Task: estimate the SG4 result for ZnIn2SnAs4 in I-42m.
Answer: C44 37.10 GPa, ν_VRH 0.297, longitudinal sound speed in the polycrystalline material 4.144 km s⁻¹, shear sound speed (polycrystalline) 2.225 km s⁻¹ and elastic Debye temperature θD 248.1 K